Calculated properties

W_Ga substitutional defect near the amorphous SiO$_2$–amorphous InGaZnO$_4$ interface, model 2, 2.5 Å into the amorphous InGaZnO4 from interface 1 / HSE06 (remark: one site in one model; one charge is only metastable; the glass itself may hold the carrier; includes a wider rearrangement of the stack; this method missed its lab check) / transition level above valence band of amorphous InGaZnO4 (+3/+2) 2.96 eV
oxygen vacancy with incorporated nitrogen near the interface between amorphous Al$_2$O$_3$ and the amorphous InGaZnO$_4$ beneath it, 1.6 Å into the amorphous InGaZnO4 from interface 2 / HSE06 (remark: one site in one model; a metastable level; the glass itself may hold the carrier; includes a wider rearrangement of the stack; an unsure charge correction; this method missed its lab check) / transition level above valence band of amorphous InGaZnO4 (+3/+2) 2.15 eV